Simulation summary

## Sr-åkermanite (strontium magnesium disilicate) in P$\bar{4}$2$_{1}$m, No. 113
PBEsol, at the ground state's structure results
estimated depth of Ce³⁺'s 5d level below the conduction band: 0.38 eV